Mn2S4Sr (No. 43), temperature: 600 K by r2SCAN meta-GGA => median free path (heat carriers) 15 nm, median speed (heat carriers) 2.2 km/s, median lifetime (heat carriers) 6.5 ps
Ge3AsP2 (C2/m), at 300 K by r²SCAN+rVV10 => median free path (heat carriers) 110 nm, median speed (heat carriers) 2.3 km/s, median lifetime (heat carriers) 43 ps
Cs2CuF6K double perovskite, temperature: 300 K by r2SCAN meta-GGA => median free path (heat carriers) 16 nm, median speed (heat carriers) 1.9 km/s, median lifetime (heat carriers) 7.6 ps
BeCdTe2 (No. 122), temperature: 300 K by r²SCAN+rVV10 => median free path (heat carriers) 160 nm, median speed (heat carriers) 1.9 km/s, median lifetime (heat carriers) 83 ps
CdCu2S2Se2Sn (No. 42), temperature: 300 K by r2SCAN meta-GGA => median free path (heat carriers) 220 nm, median speed (heat carriers) 2.1 km/s, median lifetime (heat carriers) 92 ps
LaO6PtSr2 (No. 14), temperature: 300 K by r2SCAN meta-GGA => median free path (heat carriers) 20 nm, median speed (heat carriers) 2.5 km/s, median lifetime (heat carriers) 7.0 ps
Ca2N3P (No. 64), temperature: 300 K by r2SCAN meta-GGA => median free path (heat carriers) 31 nm, median speed (heat carriers) 4.4 km/s, median lifetime (heat carriers) 6.5 ps
O12ScY7 (No. 15), temperature: 600 K by r2SCAN meta-GGA => median free path (heat carriers) 43 nm, median speed (heat carriers) 3.4 km/s, median lifetime (heat carriers) 8.7 ps